Calculations on the 119Sn Mössbauer parameters of tetragonal CuSnP2 (copper tin phosphide) (space group I-42d, No. 122) with DFT-r2SCAN yield a δ(Sn) relative to CaSnO3 or SnO2 of 1.81 mm/s, a QS(Sn) of -0.02 mm/s, an EFG Vzz (Sn) of 0.26 ×10²¹ V/m² and a tin electric field gradient (EFG) asymmetry parameter of 0.00.
With DFT-r2SCAN, we obtain for Zr6AuBi (space group Pm-3) a L* of 83, an a* value of 6, a color parameter b* of 5 and a C*ab of 8.
With DFT-r2SCAN, we obtain for tetragonal V-Sn compound VSn (space group I4/mmm, No. 139) a shortest V–V bond length of 2.62 angstrom and a nearest-neighbour V–Sn distance of 2.82 angstrom.
With DFT-r2SCAN, we obtain for hexagonal SrGaSi (strontium gallium silicide) (space group P63/mmc, No. 194) an interband ε2 at 0.5 eV of 2.2, an interband ε2 at 0.75 eV of 5.3, an interband ε2 at 1 eV of 19, an interband ε2 at 1.25 eV of 7.5, an interband ε2 at 1.5 eV of 3.7 and an interband ε2 at 2 eV of 7.5.
Calculations on CuCr2O7·2H2O (space group P21/c) with r2SCAN+U+rVV10 yield a depth of the other spin channel's band edge below the valence band maximum of 0.03 eV and an absolute difference between majority- and minority-spin CBM energies of 0.27 eV.
Calculations on rhombohedral Li4Sc3PaS8 (lithium scandium protactinium sulfide) (space group R-3m, No. 166) with DFT-r2SCAN yield an enthalpy of formation of -1.9 eV per atom.
With DFT-r2SCAN, we obtain for Y5AgSn3 (space group P63/mcm) an avg. Bader charge (Y) of 1.50 e, an avg. Bader charge (Ag) of -1.07 e and an avg. Bader charge (Sn) of -2.14 e.
With DFT-r2SCAN, we obtain for monoclinic La-Cu-Zn compound La2CuZn2 (space group C2/m, No. 12) an interband ε2 at 0.5 eV of 84, an interband ε2 at 0.75 eV of 63, an interband ε2 at 1 eV of 46, an interband ε2 at 1.25 eV of 37, an interband ε2 at 1.5 eV of 30 and an interband ε2 at 2 eV of 20.
With DFT-r2SCAN, we obtain for orthorhombic CaBi4Ti4O15 (calcium bismuth titanium oxide) (space group Cmc21, No. 36) an electron effective mass along [001] of 0.90 m_0 and a conduction-band effective mass along b of 1.0 m_0.
With DFT-r2SCAN, we obtain for rhombohedral Sr-Mg-Ag compound SrMg2Ag9 (space group R-3m, No. 166) a DOS at the Fermi level of 0.25 per eV per atom.
With r2SCAN shifted to the HSE06 gap, we obtain for tetragonal Rb2EuP4O12 (space group I-4, No. 82) a real part of the refractive index at 589 nm with the electric field perpendicular to c of 1.56 and a refractive index at 589 nm for light polarized along c of 1.57.
Calculations on orthorhombic Mg-Ga-Al compound MgGaAl4 (space group Cmmm, No. 65) with DFT-r2SCAN yield a L* of 95, an a* value of -1, a color parameter b* of -2 and a C*ab of 2.